Simulation summary

Li$_{2}$O$_{5}$Si$_{2}$ (space group Pbcn), at 600 K by r2SCAN -> lattice component of thermal conductivity (κ$_{l}$) 4.1 W/(m·K), lattice contribution to thermal conductivity in the isotopically pure limit 4.1 W/(m·K), lattice thermal conductivity including grain-boundary scattering (100 nm grains) 3.3 W/(m·K), thermal diffusivity of the lattice 1.3 mm²/s, C$_{V}$ 3.23 MJ/(m³ K), specific-heat-weighted anharmonic phonon linewidth in percent of frequency 4.0
Mg$_{3}$Mn$_{2}$O$_{8}$ (space group Cmce), at 300 K by r2SCAN+U -> a-axis lattice thermal conductivity 8.9 W/(m·K), lattice thermal conductivity along [010] 7.9 W/(m·K), lattice thermal conductivity along [001] 9.7 W/(m·K)